First-principles data

formula & symmetry & system & theory & remark & result \\
\hline
gas-phase dissociative electron attachment e⁻ + Ti(NMe2) → Ti + NMe2⁻ & - & - & CCSD(T)//ωB97X-D3(BJ) & not checked against measurements; a ground state's spin is unsure & thermochemical reaction threshold ΔE(0 K) 2.31 eV \\
C at the coincidence interface of Rh(111) with O-terminated α-quartz SiO2(0001) & - & one solute atom per 0.81 nm², matched at 13:4 surface cells, rotated by 13.9°, SiO2 strained by -1.5% and -1.5% & DFT (PBEsol) & the same calculation in r2SCAN missed its lab check; an idealized interface, with no sites tried inside the SiO2; the fracture surfaces are metastable; the bare oxygen-rich face may have a lower form & ΔW_sep per solute atom (Rice-Wang), solute on the Rh fracture surface, negative for embrittlement -0.66 eV \\
acetylacetone (enol) adsorbed on bare Al(111) & - & adsorbed without dissociation, 0.91/nm² & rev-vdW-DF2 & the same calculation in r2SCAN+rVV10 missed its lab check & adsorption energy (negative if bound) -1.14 eV \\
pair of neutral H and Cu atoms in vacuum & - & lowest-energy state found, classical scattering from the repulsive branch, as a function of c.m. collision energy & scalar-relativistic ωB97M-V & not checked against measurements & transport cross section at 100 eV 0.712 Å²; transport cross section at 300 eV 0.340 Å²; transport cross section at 1000 eV 0.125 Å²; transport cross section at 3000 eV 0.0379 Å² \\
lanthanum and niobium co-doped HfO₂, monoclinic P21/c polymorph, 6.25% and 6.25% of cation sites respectively & - & zero stress, one Hf₂₈La₂Nb₂O₆₄ special quasirandom structure (SQS) & r2SCAN+rVV10 & not checked against measurements & energy above the polar orthorhombic phase (Pca2_1) -22.5 meV per formula unit \\
beta-Si3N4 & P63/m & La on Si's site, charge -1, La relaxed off the site, like an interstitial beside a vacancy, no free-carrier scattering, 1e20 defects/cm³ & PBEsol (partly with r2SCAN force constants) + T-matrix and Boltzmann transport & the same calculation in r2SCAN missed its lab check on dopants that give free carriers; the defect's scattering is probably a little low; this method makes the pure crystal's conductivity far too high & phonon thermal conductivity normal to the c-axis at 300 K 38.5 W/m-K; lattice thermal conductivity along the c axis at 300 K 63.9 W/m-K \\
CdTe & F-43m & slip by 1/2[1-10] on (111), in the shuffle set, with 2×10²⁰ free electrons per cm³ & HSE06 on r2SCAN geometries & not checked against measurements & unstable stacking fault energy γ_usf with relaxation only normal to the slip plane 494 mJ/m² \\
clean (110) surface of NiAl & - & Cl atom (in Cl2Ga; bonded to Ga) of reacted GaCl3 (split into Cl2Ga (on Al and Ni) and Cl (on Al and Ni)), adsorbate coverage of 1.08 per nm² & RPBE ΔSCF on r2SCAN+rVV10 geometries & its lab check passed, but had no case like this; other products may be lower & EB(Cl 2p3/2) (EF = 0, calibrated to one experimental line) 198.54 eV \\